DFT results

According to r2SCAN (on a learned potential's structures, which DFT didn't relax again where its forces were small, with any size correction from that potential's own relaxations), NiNa2O2 [Immm, orthorhombic] (ion: Na, by: vacancy, directions: 1) has a migration barrier for vacancy-mediated Na diffusion of 0.08 eV. At the r2SCAN+rVV10 (on a learned potential's structures, which DFT didn't relax again where its forces were small, with any size correction from that potential's own relaxations) level, ScNa3Br6 [P2_1/c, monoclinic] (ion: Na, by: vacancy, directions: 1) shows a migration barrier for vacancy-mediated Na diffusion of 0.55 eV.